Computed values

Crystal	Symmetry	Theory	Bulk elastic modulus [GPa]
KZrVF₇ (potassium zirconium vanadium fluoride)	Pnna, No. 52	r2SCAN+U	41